{"formula": "Ge3As2Sb", "sg": "C2/m", "case": "+3% biaxial strain in the (001) plane, other dimensions held", "xc": "PBEsol+D3", "remark": "doubtful: it relaxed to a cell whose proportions differ from the given one's by over 8%", "theoretical energy gap [eV]": 0.00}
{"formula": "Cu2TiN2", "sg": "P-3m1", "xc": "HSE", "near-Fermi-level density of states (DOS, window half-width ≈ 0.2 eV) [states/eV per atom]": 0.101}
{"formula": "Mg3Ni2In2", "sg": "R-3m", "xc": "GGA-PBEsol", "remark": "without LO-TO splitting", "ω_max(Γ) [1/cm]": 306}
{"formula": "ScGe2SbTe5", "sg": "P3m1", "case": "+2% biaxial strain in the (0001) plane", "xc": "evGW0@PBEsol", "theoretical lowest direct bandgap [eV]": 0.664}
{"formula": "PtCuAl6", "sg": "P4/mmm", "xc": "GGA-PBEsol", "E_f [eV atom⁻¹]": -0.31}
{"formula": "Bi2S3O10", "sg": "C2/c", "case": "in the Bi2Se3O10 lattice", "xc": "r²SCAN", "electron band mass [m₀]": 1.80}
{"formula": "RuCoCuAl", "sg": "P4mm", "case": "sheared by +4.5% between the [001] and [110] axes", "xc": "rev-vdW-DF2", "theoretical energy gap [eV]": 0.00}
{"formula": "Cu3VSSe3", "sg": "R3m", "xc": "HSE", "atomic volume [Å³/atom]": 22.1}
{"formula": "In3AlP3As", "sg": "Pmm2", "xc": "GGA-PBEsol", "theoretical energy gap [eV]": 0.77}
{"formula": "Co2Ru2Ni3", "sg": "R3m", "xc": "SevenNet-l3i5 (machine-learned potential)", "second-order elastic constant C44 [GPa]": 66.31, "Poisson's ratio (Voigt–Reuss–Hill average)": 0.318, "isotropic aggregate VP [km s⁻¹]": 5.514, "vt (polycrystal) [km s⁻¹]": 2.848, "elastic Debye temperature θD [K]": 414.8}
{"formula": "MgGa2HfN4", "sg": "P2/m", "xc": "LAK", "remark": "doubtful", "hole effective mass (harmonic mean over directions) [m₀]": 0.713}
{"formula": "LaAu2ScO4", "sg": "C2/m", "xc": "HSE", "E_f [eV atom⁻¹]": -2.28}